DFT results

crystal, symmetry, case, method, remark, result
HfTiC, P4/nmm, -, PET-MAD-S 1.6 (machine-learned potential), -, formation enthalpy -0.38 eV/atom
Ni3Ir2Si5, C2/m, -, DFT-PBEsol, -, calculated electronic band gap 0.00 eV
Cs1 Nb1 O4 Rb2, "I4̄2m, tetragonal", +1.5% shear deformation between [001] and [100], DFT-PBEsol, -, elastic strain energy 0.215 meV atom⁻¹; shear stress component 0.185 GPa
Ag1 La2 Pd2, "Cmmm, orthorhombic", -, MACE-MPA-0 (machine-learned potential), -, frequency of the lowest Γ-point optical mode (negative values denote imaginary frequencies) 51.77 1/cm
As1 O6 Sb1 Sr1, "P312, trigonal", -, HSEsol, -, calculated electronic band gap 4.92 eV
TaRu2In, Fm-3m, +4.5% shear strain between [110] and [001], DFT-HSE06, -, calculated electronic band gap 0.00 eV
Al2 Ge1 O6 Zn1, "P3̄m1, trigonal", -, rev-vdW-DF2, -, formation enthalpy -2.31 eV/atom
Cd5Be2Se2Te5, R3m, -, DFT-r2SCAN, -, calculated electronic band gap 1.05 eV
Np2 Pt2 Sn1, "P4/mbm, tetragonal", -, DFT (LDA), -, average DOS within approximately ±0.2 eV of the Fermi level 3.317 states/eV per atom; electron spin polarization in an energy window around E_F 79.81 %; largest local magnetic moment (spin contribution) 3.167 μ_B
Ag4 Ca2 Ge3 Sc1, "P4̄m2, tetragonal", -, DFT-PBEsol, -, bulk modulus 73 GPa
Ag2 Ga1 In2 Sn3, "C222, orthorhombic", (100) in-plane biaxial strain of +2%, HSEsol, doubtful: it relaxed to a cell whose proportions differ from the given one's by over 8%, calculated electronic band gap 0.00 eV
LiNbIrAl, P-42m, -0.8% biaxial strain in the (100) plane, DFT-HSE06, -, V/N 14.5 Å³ per atom
Mo1 Pt2 W1, "Cmmm, orthorhombic", -, SevenNet-l3i5 (machine-learned potential), -, Hill shear modulus 91.69 GPa; isotropic Young's modulus in the Voigt–Reuss–Hill (VRH) scheme 248.5 GPa; Poisson's ratio (Voigt–Reuss–Hill average) 0.355; longitudinal wave speed c_L in a polycrystal 4.769 km s⁻¹; S-wave velocity of the polycrystalline material 2.260 km s⁻¹; Debye temperature from elastic wave velocities 303.7 K
Ge2 Sn3, "Imm2, orthorhombic", -, DFT-PBEsol, -, average DOS within approximately ±0.2 eV of the Fermi level 0.088 states/eV per atom
F6 Ga1 Ru1, "R3̄, rhombohedral", -, SevenNet-l3i5 (machine-learned potential), -, formation enthalpy -2.10 eV/atom
Ag3 In4 Ni5, "P3m1, trigonal", -, MACE-MPA-0 (machine-learned potential), -, elastic tensor component C11 172.3 GPa; elastic tensor component C12 97.02 GPa; elastic tensor component C13 70.79 GPa; elastic tensor component C33 142.7 GPa; elastic tensor component C44 17.74 GPa
C4Si, R3m, "+2.4% uniaxial strain along [0001], other dimensions held", GFN1-xTB (tight binding), -, hole eff. mass (directional harmonic avg.) 0.928 m0
Co2 Gd2 Mg3, "C2/m, monoclinic", -, MACE-MPA-0 (machine-learned potential), -, V/N 21.2 Å³ per atom
Mo2WPt6Cu3, Cmmm, +1% biaxial strain in the (001) plane, PET-OMat-S (machine-learned potential), -, elastic strain energy 2.363 meV atom⁻¹; ⟨σ_∥⟩ (tension positive) 2.441 GPa
Ag1 In4 Ni1, "P4/mmm, tetragonal", (001) in-plane biaxial strain of +1%, DFT-PBEsol, -, V/N 20.3 Å³ per atom
Cd1 Mg3 Pb1 Se1 Te4, "Cm, monoclinic", -, DFT-PBEsol, -, bulk modulus 36 GPa
Bi1 Hf1 N4 Zr2, "P2/m, monoclinic", -, DFT-HSE06, without LO-TO splitting, maximum zone-center phonon frequency (no LO-TO splitting) 519 1/cm
Ge1 O4 Pb2, "I4/mmm, tetragonal", at the lattice parameters of Ca₂GeO₄, DFT-HSE06, -, calculated electronic band gap 2.70 eV
ilmenite-type CuVO3, R-3, +4.5% uniaxial strain along [0001], BLYP, -, V/N 11.0 Å³ per atom